{"formula": "Zn2Cd3SSe4", "sg": "Imm2", "xc": "DD-r2SCANH", "calculated E_gap [eV]": 2.15}